crystal & symmetry & system & functional & remark & result \\
\hline
tetragonal Ni$_8$In & I4/mmm, tetragonal & spins alternating (001) planes & r²SCAN & doubtful: differences from other cells or methods may come from unequal k-meshes, smearings or other settings & unit cell dimension a 7.571 angstrom; unit-cell parameter c 3.577 angstrom \\
monoclinic ordered CaAuGa$_{1.5}$Al$_{0.5}$ & Cm, monoclinic & - & r²SCAN & - & average volume per atom 19.6 Å3/atom \\
orthorhombic ordered Mn$_2$FeIn$_{0.5}$Ga$_{0.5}$ & Pmmm, orthorhombic & on the lattice of Mn4Fe2AlGa & GGA-PBEsol & - & mean nearest-neighbour (NN) spacing 2.433 angstrom; ⟨d$_{NN}$⟩ (In site, 12-fold coordination) 2.601 angstrom \\
hexagonal ZnZrPd$_2$ & P6$_3$/mmc, hexagonal & - & LDA & - & electronic density of states near the Fermi level (within about 0.2 eV) 0.519 states/eV per atom \\
trigonal MoPtSe$_2$Te$_2$ & P$\bar{3}$m1, trigonal & - & PBEsol+DMFT & - & theoretical energy gap 0.00 eV \\
cubic BaZrF$_6$ & Fm$\bar{3}$m, cubic & -2.25% biaxial strain in the (110) plane & TASK & - & median photon energy hν for optical transitions 15.62 eV \\
rhombohedral Ag$_4$Sn & R$\bar{3}$m, rhombohedral & - & r²SCAN & - & heat of formation 0.10 eV atom⁻¹ \\
Au4Ge & I4/m & - & HSE & - & average volume per atom 17.7 Å3/atom \\
monoclinic La$_2$ScAlO$_6$ & C2/m, monoclinic & - & SevenNet-0+D3(BJ) (machine-learned potential) & without LO-TO splitting & maximum zone-center phonon frequency (no LO-TO splitting) 709 cm⁻¹ \\
Pt2Cu3Au3 & Pm & Pm order with 43% unlike pairs & r²SCAN & - & heat of formation -0.03 eV atom⁻¹ \\
LiAg2PSe4 & I-4 & - & evGW0@r²SCAN & - & theoretical energy gap 2.16 eV \\
monoclinic ordered NbPdSi$_{0.75}$Ge$_{0.25}$ & Pm, monoclinic & -1.2% uniaxial strain along [010] & GGA-PBEsol & - & average volume per atom 15.0 Å3/atom \\
cubic ScGaBr$_6$ & Fm$\bar{3}$m, cubic & - & GGA-PBEsol & - & theoretical energy gap 0.51 eV \\
tetragonal ZrIrZn$_5$ & P4/mmm, tetragonal & - & PET-OMat-S (machine-learned potential) & - & bulk modulus K 103 GPa \\
Ru4ZnGa5 & P4/mmm & - & TM & - & electronic density of states near the Fermi level (within about 0.2 eV) 0.557 states/eV per atom \\
AgPtB & P-3m1 & -1% uniaxial strain along [11-20] & r²SCAN & - & unit cell dimension a 2.972 angstrom; unit-cell parameter c 21.36 angstrom; density 12.87 g/cm^3; mean nearest-neighbour (NN) spacing 2.229 angstrom; shortest center-to-vertex distance in the Pt coordination polyhedron 2.157 angstrom; longest Pt–X distance (X = first-shell neighbor) 2.202 angstrom \\